{"compound": "NH2 adsorbed on Ru(0001) precovered with 1.3 dmpd per nm²", "system": "1.59 nm² cell, dmpd: 2,4-dimethylpentadienyl", "method": "rev-vdW-DF2", "d_min(N–Ru), adsorbate N to surface Ru [Å]": 2.11, "internal N-H bond length of the adsorbate [Å]": 1.02}
{"compound": "amorphous SiO2", "system": "one He atom", "method": "transition-state theory on r²SCAN+rVV10", "remark": "not checked against measurements; a learned potential made the glass; uncertain by an order of magnitude or more", "median log10 gas permeability over 5 cells (mol·m⁻¹·s⁻¹·Pa⁻¹, dilute limit, 25 °C)": -16.6}
{"compound": "hydrolytic Si–N scission mediated by aqueous H3PO4 in a SiH(OH)2-NHSiH3 cluster representing silicon nitride", "system": "3 extra explicit H2O, [etchant] = 1 M, associative pathway", "method": "PBE0-D3(BJ)/SMD//B3LYP-D4", "remark": "this method missed its lab check; the change with temperature is unreliable; ωB97M-V's Si-N barriers are far below those from measured etch rates", "lg(k/s⁻¹) per bond from Eyring theory at 80 °C and c(etchant) = 1 mol/L": 4.8, "lg(k/s⁻¹) per bond from Eyring theory at 160 °C and c(etchant) = 1 mol/L": 4.3}
{"compound": "dissociation of C2H5Br into C2H5 and Br in the gas phase", "system": "parent molecule: bromoethane", "method": "ωB97M-V//ωB97X-D3(BJ)", "remark": "not checked against measurements", "BDE at 0 K [eV]": 2.91}
{"compound": "Pd(001)/P4mm-KNbO3(001)/Pd(001) junction in short circuit", "system": "17 cation planes thick, ending in KO, fcc Pd strained to fit the film, abrupt single-domain model, planes counted from the interface that the polarization points away from", "method": "r²SCAN+rVV10", "remark": "not checked against measurements", "mean cation Bader charge q_Bader in cation plane 1 [e]": 0.79, "mean cation Bader charge q_Bader in cation plane 2 [e]": 2.84, "mean cation Bader charge q_Bader in cation plane 3 [e]": 0.83, "mean cation Bader charge q_Bader in cation plane 4 [e]": 2.86, "mean cation Bader charge q_Bader in cation plane 5 [e]": 0.83, "mean cation Bader charge q_Bader in cation plane 6 [e]": 2.86}
{"compound": "gaseous SF3", "system": "name: sulfur trifluoride", "method": "ωB97M-V without VV10//ωB97X-D3(BJ)", "remark": "not checked against measurements", "mean static electronic polarisability [Å^3]": 4.08}
{"compound": "dissociation of IrOCl3 into IrOCl2 and Cl in the gas phase", "method": "r²SCAN-D4//ωB97X-D3(BJ)", "remark": "not checked against measurements", "BDE at 0 K [eV]": 2.25}
{"compound": "surface reaction Mo(OH)Cl4(ads) → MoOCl4(ads) + H(ads) on the Mo/N-terminated (001) plane of β-Mo2N", "method": "harmonic transition-state theory on r²SCAN+rVV10//rev-vdW-DF2", "remark": "the same calculation in rev-vdW-DF2 missed its lab check on barriers", "log10 of the site-normalized backward rate constant in s⁻¹ at unit coverages, 300 °C": -1.5}
{"compound": "cleavage of free InCl3⁺ into InCl2 and Cl with the charge retained on the Cl fragment", "method": "ωB97M-V//ωB97X-D3(BJ)", "remark": "not checked against measurements", "fragmentation energy at 0 K [eV]": 5.66}
{"compound": "low-density non-crystalline InGaZnO4 (mass density 5.24 g/cm³)", "system": "O atom (neighbours Ga at 1.81 Å (which has 4 O), Ga at 1.89 Å (4 O), In at 2.18 Å (6 O); 2.69 Å from the defect) at an O vacancy (charge +1; the missing O was bonded to 2 Ga and 1 Zn; nearest metals Ga at 1.8 Å, Ga at 1.8 Å, Zn at 2.2 Å, Ga at 3.2 Å and In at 3.4 Å)", "method": "r2SCAN meta-GGA", "remark": "not checked against measurements; a learned potential made the glass; this form is never the stable one in HSE06", "isotropic ¹⁷O hyperfine constant a_iso [MHz]": -51.7, "¹⁷O hyperfine coupling Axx (smallest-magnitude principal value) [MHz]": -39.9, "¹⁷O hyperfine principal value (intermediate in magnitude) [MHz]": -40.0, "largest-magnitude principal component of the oxygen-17 hyperfine interaction [MHz]": -75.1}
{"compound": "hexagonal gallium nitride", "system": "antimony dopant on a gallium site (SbGa), most stable configuration of each charge state", "method": "HSEsol", "remark": "not checked against measurements", "lowest principal value of the defect elastic dipole, q = +1, Fermi energy at the valence-band maximum (expansion positive) [eV]": 11.9, "intermediate principal component of the defect elastic dipole in charge state +1, Fermi energy at the valence-band maximum, positive for a defect that expands the host [eV]": 13.2, "largest principal value of the elastic dipole tensor in charge state +1 with the Fermi level at the VBM (positive for lattice expansion) [eV]": 13.2}
{"compound": "the reaction Rh(C2H4)2(acac)(g) + 5/2 H2(g) → Rh(s) + 2 C2H4(g) + 2 CO(g) + 3 CH4(g)", "system": "acac: acetylacetonate", "method": "ωB97M-V with measured sublimation enthalpies", "remark": "this method missed its lab check", "change in enthalpy on reaction, ΔH, at 298 K [eV]": -1.26}